Computed values

HSE06 at r²SCAN's lattice run on beta-N₄Si₃, oxygen–hydrogen defect pair (Oᵢ–Hᵢ), defect charge +1, C1 point symmetry finished: distance H···N (to the nearest acceptor that the defect's H faces) = 2.023 Å, bond length O-H (at the defect) = 0.976 Å
r2SCAN meta-GGA run on GaN, nitrogen–hydrogen defect pair (Nᵢ–Hᵢ), charge +1, C1 symmetry, atom: the defect's H, with 1 N as neighbours finished: distance H···N (to the nearest acceptor that the N-H faces) = 2.07 Å, distance N···N (to the nearest acceptor that the N-H faces) = 2.98 Å, angle N-H···N (to the nearest acceptor that the N-H faces) = 145 degrees